We ran r2SCAN ΔSCF on r2SCAN+rVV10 geometries on a surface Hf atom (bonded to 6 O; 1.7 Å below the adsorbate-free surface's top heavy atom) beside reacted SiMe3Cl (split into C3H9Si (on N) and Cl (on Hf)) on aminated monoclinic HfO2(001), with 3.8 bridging NH2 and 3.8 bridging OH per nm² (coverage 0.95 per nm²) (remark: its lab check passed, but had no case like this; the surface is metastable, as it has a lower form; its calibration, in a metal, may not carry over; other products may be lower; less sure for a transition metal in a compound) and found that its Hf 4f7/2 core-electron binding energy (CEBE) from the adsorbate-free substrate's vacuum level on a scale anchored to one measured line is 20.85 eV.